Computed values

| Crystal | Space group | System | Theory | Remark | Result |
|---|---|---|---|---|---|
| a-In-Ga-O (cation ratio In:Ga = 1:1) | - | O atom (bonded to 2 In and 1 Ga; to 3 In and 1 Ga without the defect; 2.06 Å from the defect) at an O vacancy (charge +2; the missing O was bonded to 1 In and 2 Ga; nearest metals In at 2.1 Å, Ga at 2.2 Å, Ga at 2.3 Å, Ga at 2.7 Å and Ga at 3.2 Å) | r²SCAN | such values missed their lab check; a learned potential made the glass; includes a lasting rearrangement of the glass | quadrupole coupling C_Q of ¹⁷O -3.39 MHz; field-gradient asymmetry η 0.76 |
| gaseous CO⁺ | - | doublet, cation of: carbon monoxide | ωB97X-D3(BJ) | - | zero-point energy 0.144 eV; harmonic wavenumber 2324 cm-1 |
| Ru (0001), bare | - | HfI4 adsorbed on a full inhibitor layer of butylphosphonic acid (bound by BuPO3H2 → PC4H10O3* + ½ H2; 5.7 per nm²), 1.57 nm² of surface per supercell | rev-vdW-DF2//r2SCAN+rVV10 | not checked against measurements; the reference layer relaxed to a lower form | molecular adsorption energy (negative if bound) -0.50 eV |
| amorphous TiO2 with 4.1 OH/nm² | - | reaction O-H* + Hf(NMe2)4 → O-Hf(NMe2)3* + HNMe2 (Hf(NMe2)4 = tetrakis(dimethylamido)hafnium) at a full inhibitor layer of butylphosphonic acid (bound by BuPO3H2 + OH* → PC4H10O3* + H2O; 3.4 per nm²), less one molecule per cell,, 1.46 nm² of surface per supercell | optB88-vdW//r2SCAN+rVV10 | not checked against measurements; one patch of a glass that a learned potential made; the reference layer relaxed to a lower form; the separated products may be too high | reaction energy (from the separated reactants to the separated products) 0.79 eV |
| amorphous In-Ga-Zn oxide (In:Ga:Zn = 3:1:1) | - | O atom (bonded to 3 In; 3.19 Å from the defect) at interstitial H (charge -1; as H on metal; nearest metals In at 1.8 Å, In at 2.2 Å, Ga at 2.9 Å, In at 3.0 Å and Zn at 3.7 Å) | LAK on r2SCAN geometries | such values missed their lab check; a learned potential made the glass; usually not the lowest form at this charge; includes a lasting rearrangement of the glass | quadrupole coupling C_Q of ¹⁷O 4.63 MHz |
| CH3CH2CH2CH3* → CH3CH2CH2CH2* + H* on Al/Ir-terminated IrAl(110) | - | - | harmonic transition-state theory on rev-vdW-DF2 | this method missed its lab check on barriers | log10 of the forward rate constant in s⁻¹ (200 °C) 6.3; log10 of the forward rate constant in s⁻¹ (300 °C) 7.2; log10 of the forward rate constant in s⁻¹ (400 °C) 7.9; log10 of the backward rate constant in s⁻¹ (300 °C, per site at unit coverages) 5.9; log10 of the reaction probability per collision from the gas (300 °C) -4.8 |
| InGaZnO4 | P2/m | vacancy of O next to a vacancy of Zn, Ga and Zn ordered in rows, charge +1, spin 1/2, on the O site with 2 Ga and 2 Zn at a mean 1.99 Å, about C1 symmetry, nucleus: Ga with 4 O at 1.84 to 1.96 Å, 3.84 Å from the atom with the most spin | PBEsol on HSE06 geometries | the sign means little, as η is near 1 | quadrupole coupling eQVzz/h of ⁶⁹Ga 17.9 MHz |
| N_2O≡Si dangling bond near the Si(001)/Si2N2O interface | - | 3.4 Å into the amorphous Si2N2O from interface 2, total charge 0, reaction: Si-H + NH3 → Si-NH2 + H2 | HSE | one path at one site in one model; the bonds that change differ from those named; not checked against measurements | energy of the initial state relative to the neutral passivated site alone and NH3 in the gas 0.72 eV; energy of the transition state relative to the neutral passivated site alone and NH3 in the gas 3.21 eV; energy of the final state relative to the neutral passivated site alone and NH3 in the gas 2.22 eV |
| single Rh adatom at an A-type step on Rh(111) | - | - | GGA-PBEsol | - | energy at the step's foot relative to the terrace -1.303 eV |
| bare (111)-oriented copper surface | - | P atom (in Cl2OP; bonded to O and 2 Cl, and to Cu of the surface) of reacted POCl3 (split into Cl2OP (on Cu) and Cl (on Cu)), adsorbed at an areal density of 1.14/nm² | PBEsol ΔSCF on r2SCAN+rVV10 geometries | its lab check passed, but had no case like this; other products may be lower | core-level P 2p3/2 binding energy (from the Fermi level, calibrated to one measured line) 131.72 eV |
| MoO((CH3)3CN) adsorbed on Mo(110) | - | - | rev-vdW-DF2 | a ligand is bound by another atom than usual | C-N bond length within the adsorbate 1.48 Å; Mo-O bond length within the adsorbate 2.07 Å |
| gaseous SnHEt3⁺ | - | doublet, cation of: triethylhydridotin | ωB97X-D3(BJ) | - | zero-point energy 5.465 eV |
| interstitial O2 molecule in amorphous In-Ga-Zn oxide (In:Ga:Zn = 1:2:1) | - | void-edge site that at charge 0 holds triplet O2 bound end-on to Zn, O–Zn = 2.37 Å, distal O not bonded to a metal | HSE | a learned potential made the glass; not checked against measurements, and a related check on crystals missed; one site in one model; includes a lasting rearrangement of the glass | transition level below conduction band (0/-2) 0.75 eV; transition level below conduction band (0/-1) 0.82 eV; transition level below conduction band (-1/-2) 0.68 eV |
| amorphous HfO2 with 6.7 OH/nm² | - | reaction Ru(tmm)(CO)3 → Ru(tmm)(CO)2* + CO (Ru(tmm)(CO)3 = tricarbonyl(trimethylenemethane)ruthenium) at a full inhibitor layer of bis(dimethylamino)dimethylsilane (bound by SiMe2(NMe2)2 + H* → SiC4H12N* + C2H7N; 1.7 per nm²), in-plane cell area 1.19 nm², pressure of the gas 10 Pa | transition-state theory on r2SCAN+rVV10 | not checked against measurements; one patch of a glass that a learned potential made; with estimated vibrations | Arrhenius activation energy of the reaction from the adsorbed state (250 °C) 2.00 eV; log10 of the prefactor of the reaction from the adsorbed state in s⁻¹ (250 °C) 13.2; log10 of the rate constant of the reaction from the adsorbed state in s⁻¹ (250 °C) -6.0; log10 of the reverse rate constant in s⁻¹ (250 °C) 11.5; Arrhenius activation energy of desorption of the gaseous product (250 °C) 0.14 eV; log10 of the prefactor of desorption of the gaseous product in s⁻¹ (250 °C) 13.9 |
| vacuum-separated ZrO2 (011) slab containing 7 cation planes and constructed from the antipolar orthorhombic structure (space group Pbca) | - | indexing cell: 10.1 × 5.3 × 5.1 Å, adsorbates: none | PBEsol on r2SCAN+rVV10 geometries | not checked against measurements | surface energy (mean of both faces) 1.61 J/m2; energy relative to the bulk monoclinic (P21/c) phase 571.3 meV per cation; energy of the crystal that it was cut from relative to the bulk monoclinic (P21/c) phase 41.0 meV per cation; magnitude of the difference between its faces' vacuum levels 0.00 eV |
| a-Ga-Zn-O (cation ratio Ga:Zn = 1:5) | - | O atom (bonded to 1 Ga and 2 Zn; 2.70 Å from the defect) at interstitial H (charge +1; as a hydroxyl; nearest metals Ga at 2.3 Å, Zn at 2.6 Å, Ga at 2.7 Å, Zn at 2.9 Å and Zn at 3.1 Å) | HSE06 on r2SCAN geometries | such values missed their lab check; a learned potential made the glass; the sign means little, as η is near 1 | quadrupole coupling C_Q of ¹⁷O -4.51 MHz |